Calculated properties

Crystal & Space group & System & Method & Remark & Result \\
\hline
amorphous In-Ga-Zn oxide (In:Ga:Zn = 1:1:4) & - & O atom (bonded to 1 Ga and 3 Zn; 3.57 Å from the defect) at interstitial H (charge -1; as H on metal; nearest metals Zn at 1.6 Å, Zn at 1.7 Å, Ga at 3.0 Å, Ga at 3.1 Å and Zn at 3.6 Å) & HSE06 on r2SCAN geometries & such values missed their lab check; a learned potential made the glass; usually not the lowest form at this charge; the sign means little, as η is near 1 & nuclear quadrupole coupling constant C_Q of ¹⁷O -1.72 MHz \\
bare tetragonal SrTiO3(001), SrO-ended & - & ordered monolayer of the carboxylic acid C7H6O2 (R-COOH → RCOO* + H*, R = phenyl, H* on a surface anion) & optB88-vdW on rev-vdW-DF2 geometries & this kind of calculation missed its lab check & surface coverage that minimizes the energy per molecule (out of 2.2, 3.3 and 4.95) 2.20 molecules/nm² \\
amorphous indium-zinc oxide (1:3 In:Zn) & - & Zn atom (bonded to 4 O at 1.96 to 2.04 Å) (the lower in coupling of 2 such), defect-free, quenched sample 6 & r2SCAN with semicore states & such values missed their lab check; a learned potential made the glass & ⁶⁷Zn quadrupole coupling constant (C_Q) -19.9 MHz \\
Cl diffusion along the coherent interface of Rh(111) with Ru(0001) & - & matched at 1:1 surface cells, rotated by 0°, Ru strained by -0.6% and -0.6% & r2SCAN & this method missed its lab check; an idealized interface & segregation energy from the Rh lattice interior, most stable bulk site as reference (negative = stable segregation) -0.12 eV \\
AlClI(ads) → AlCl(ads) + I(ads) on Al/Cu-terminated θ-CuAl2(101) & - & - & RPBE//rev-vdW-DF2 & this method puts whole depositions too far uphill & ΔrE for separately adsorbed species -0.28 eV \\
AlSb (space group F-43m) doped with 5.4×10²⁰ cm⁻³ S occupying 3.12% of the Sb sublattice & - & periodic array of neutral dopants, at the undoped r2SCAN+rVV10 lattice, no spin-orbit coupling & LAK on r2SCAN geometries & not checked against measurements; its carriers are neither clearly free nor bound & L-valley offset from the conduction band edge in the undoped material 0.216 eV; Γ-valley energy relative to the conduction band minimum in the undoped host 0.706 eV \\
missing O atom with F added, near the boundary of amorphous Al2O3 on amorphous SiO2 & - & 2.6 Å into the amorphous Al2O3 from interface 1 & HSE06 & one site in one model; not checked against measurements & E_bind of F (isolated-atom reference, positive = stable against loss of the atom), same charge +1 with and without the atom 6.61 eV; E_bind of F (isolated-atom reference, positive = stable against loss of the atom), same charge 0 with and without the atom 5.42 eV \\
wurtzite GaN & P6_3mc, hexagonal & Ca_Ga–Ca_Ga pair, in its lowest form at each charge & HSE06 & the pair may not be bound; not checked against measurements & ε(-1/-2) − E_VBM at ΔV/V = -1.5% (hydrostatic) 1.282 eV; ε(-1/-2) − E_VBM at ΔV/V = +1.5% (hydrostatic) 1.263 eV; (-1/-2) charge transition level above the VBM at -2% biaxial strain in the (001) plane 1.223 eV; (-1/-2) charge transition level above the VBM at +2% biaxial strain in the (001) plane 1.195 eV; (-1/-2) charge transition level above the VBM at -1% strain under uniaxial stress along [100], most favorable defect orientation 1.229 eV; (-1/-2) charge transition level above the VBM at +1% strain under uniaxial stress along [100], most favorable defect orientation 1.247 eV \\
zinc-blende GaAs & F-43m, cubic & H_i–Se_As pair, charge +1, spin 1/2, about C3v symmetry, nucleus: Ga with 1 H at 1.69 Å and 3 As at 2.42 Å, 3.45 Å from the atom with the most spin & HSE06 & this charge is never the stable one & N↑ − N↓ in the atom's Voronoi cell 0.127 electrons; s-orbital spin population in the atom's PAW sphere 0.027 electrons; integrated p spin density inside the atomic PAW sphere 0.190 electrons; atomic d spin population ρd (PAW sphere) 0.017 electrons \\
NiCp2 adsorbed on Ni/Si-terminated NiSi(111) precovered with 7.8 Ni per nm² & - & 1.54 nm² cell & RPBE//rev-vdW-DF2 & the same calculation in rev-vdW-DF2 missed its lab check on clean surfaces; an adsorbate's ring lies on the surface, and has nearly left its metal; it binds differently on the clean surface & change in E_ads with respect to the pristine surface (positive = less strongly bound) -0.38 eV \\
surface obtained by adding 4.8 H atoms per nm² to bare Al(111) & - & recoil ejection of AlH from the surface, kick along the outward normal to the group AlH as a whole, which has 3 Al-Al and 2 Al-H bonds to the surface and whose Al lies 1.49 Å below the highest atom, 0.83 nm² cell at 0 K & r2SCAN & - & mean Bader charge on the bonded H neighbors before the kick -0.85 e \\
Si-I & - & Cr_i–Au_Si pair, charge 0, spin 3/2, about C3v symmetry, nucleus: Si with 4 Si at 2.32 to 2.42 Å and 1 Cr at 2.51 Å, 2.51 Å from the atom with the most spin, mean of 3 alike & DD-PBE0 on HSE06 geometries & may be spin-contaminated; sensitive to the k-mesh; the isotropic part lacks core polarization & ²⁹Si Fermi contact term 9.09 MHz; b(²⁹Si) (A∥ = a + 2b) 1.57 MHz \\
sublimation of 2 CdBr2(s) to Cd2Br4(g) & - & layered structure, space group R-3m, 1 formula unit per primitive cell & PBE0-D4//rev-vdW-DF2 & the same calculation in rev-vdW-DF2 missed its lab check on differences between like compounds; the volume may be wrong, to judge by measurements & static sublimation energy without vibrational contributions 253.6 kJ/mol; Δ_subH at 298 K 248.8 kJ/mol \\
initially bare Ir(100), after adsorbing 13.6 I per nm² & - & removal of one surface atom as IrI4(g), 1.18 nm² cell & rev-vdW-DF2//r2SCAN+rVV10 & not checked against measurements; a rebuilt layer, which a real surface needn't reach; an upper bound & removal energy of the most easily removed site found, with surface species providing any ligands 2.13 eV \\
interstitial carbon near the 4H-SiC(0001)/Al2O3 interface & - & 0.6 Å into the amorphous Al2O3 from interface 2, the C face, (000-1), of 4H-SiC against Al2O3, bonded to 1 C + 1 O at charge +2, bonded to 1 Al + 1 C + 1 O at charge -4 & TASK & one site in one model; includes a wider rearrangement of the stack; not converged with the cell's size; the same calculation in HSE06 missed its lab check & disproportionation energy U_eff for 2 D^q → D^(q+1) + D^(q−1), q = -1 -1.89 eV; disproportionation energy U_eff for 2 D^q → D^(q+1) + D^(q−1), q = -2 0.50 eV; disproportionation energy U_eff for 2 D^q → D^(q+1) + D^(q−1), q = -3 -0.21 eV \\
splitting of Si(CH3)(NH2)2-NHSiH3 (model cluster for SiCN) at its Si–N bond by aqueous HF with two etchant molecules taking part & - & 3 further explicit waters, etchant at 1 mol/L, its parts already together, associative path & PBE0-D3(BJ)/SMD//B3LYP-D4 & this method missed its lab check & ΔGRC relative to isolated reactants (T = 25 °C) -10.1 kJ/mol; free energy of intermediate 1 (adduct) at 25 °C with respect to the separated reactants -37.8 kJ/mol; second-intermediate free energy referenced to the free reactants (adduct, 25 °C) -67.8 kJ/mol; Gibbs free energy of TS3 (Si-F bond formation) relative to the separated reactants at 25 °C -41.5 kJ/mol; G(INT3, adduct) − G(separated reactants) at 25 °C -73.2 kJ/mol; Gibbs free energy of the fourth transition state (H transfer) relative to the separated reactants at 25 °C -50.8 kJ/mol \\
rutile TiO2 & P4_2/mnm, tetragonal & Ir_Ti center, net spin 0 μB at charge -1 and 1 μB at charge -2 & HISS & depends on the cell's size; the host also self-traps holes; from an extrapolated curve; such barriers missed their lab check, and real ones can be far lower & Marcus barrier height for hole trapping at the defect with charge -2 1.27 eV \\
Ti2N & P4_2/mnm, tetragonal & Ga_N center, rich limits set by the pure elements or spontaneous vacancies, ignoring other compounds & RPBE on r2SCAN geometries & not checked against measurements & solution energy of Ga under Ti-rich conditions, relative to bulk Ga 2.50 eV; solution energy of Ga under N-rich conditions, relative to bulk Ga 6.05 eV \\
monoclinic Ga2O3 & - & Zn_Ga–Sn_Ga pair, charge +1, spin 1/2, on the Ga site with 4 O at a mean 1.84 Å and the Ga site with 6 O at a mean 2.00 Å, about Cs symmetry, nucleus: O with 1 Zn at 2.02 Å and 2 Ga at 2.05 Å, with the most spin & HSE06 & - & ¹⁷O isotropic hyperfine coupling constant -51.1 MHz; uniaxial hyperfine constant b of the oxygen-17 nucleus (A∥ = a + 2b) -129 MHz; ¹⁷O NQCC -13.8 MHz; quadrupole asymmetry parameter 0.01; N↑ − N↓ in the atom's Voronoi cell 0.874 electrons; s-orbital spin population in the atom's PAW sphere 0.013 electrons \\
amorphous Ga-Zn oxide (Ga:Zn = 1:2) & - & O atom (bonded to 1 Ga and 3 Zn; 2.95 Å from the defect) at an O vacancy (charge +2; the missing O was bonded to 1 Ga and 3 Zn; nearest metals Zn at 2.3 Å, Zn at 2.8 Å, Zn at 3.3 Å, Zn at 3.3 Å and Zn at 3.6 Å) & r2SCAN & not checked against measurements; a learned potential made the glass; includes a lasting rearrangement of the glass; without the cell's charged background, about 0.2 eV higher per unit of positive charge; with the core hole its sign may differ & ΔEB(O 1s, initial state) with respect to the pristine-film O average 0.54 eV; initial-state O 1s core-level shift (CLS) from the same atom's binding energy in the pristine structure 0.38 eV \\
transition state of the gas-phase protolysis Pt(CH3)2(NH2)Cp + NH3 → Pt(CH3)(NH2)2Cp + CH4 & - & singlet path & ωB97X-D3(BJ) & - & incipient H–C bond distance 1.35 Å; H–C Mayer bond order (forming bond) 0.53 \\
HCHO on ruthenium(0001) with a Me-amd precoverage of 3.1 per nm² & - & 1.59 nm² cell, Me-amd: N,N'-dimethylacetamidinate & optB88-vdW//rev-vdW-DF2 & the same calculation in rev-vdW-DF2 missed its lab check on clean surfaces & adsorbate binding energy (negative = attractive) -1.11 eV \\
thermal atomic layer deposition of MoSi2 on the Si-terminated (10-11) surface of hexagonal MoSi2 using Mo(PF3)6 followed by SiH4 & - & doses: 10 Pa for 2 s then 100 Pa for 10 s, with 5 s purges & a mean-field microkinetic model on r2SCAN+rVV10//rev-vdW-DF2 (worse than guessing on published processes) & this model missed its lab check; no growth of MoSi2; that may be false, as this functional puts deposition too far uphill & net per-cycle Mo growth at 100 °C 0.00 atoms/nm²; net per-cycle Si growth at 100 °C 0.00 atoms/nm²; net per-cycle Mo growth at 200 °C 0.00 atoms/nm²; net per-cycle Si growth at 200 °C 0.00 atoms/nm²; net per-cycle Mo growth at 300 °C 0.00 atoms/nm²; net per-cycle Si growth at 300 °C 0.00 atoms/nm² \\
six-coordinate site of α-AlF3(01-12) & - & reaction Al(dmae)2* + F* + Hdmae(g) → Al(dmae)3* + HF(g) (dmae = 2-dimethylaminoethoxide) at a top Al atom (originally bonded to 6 F), 1.92 nm² cell & rev-vdW-DF2//r2SCAN+rVV10 & not checked against measurements; a state may be metastable; crowded by its periodic images & ligand-uptake reaction energy 0.25 eV \\